DFT results

SCAN+rVV10 gives HfVW$_{2}$O$_{10}$ (Cm, No. 8) (remark: doubtful: it includes the strain energy of another functional's geometry) a ΔE$_{mix}$ vs. Cm VWO$_{5}$ and Cm HfWO$_{5}$ of 14.62 meV atom⁻¹.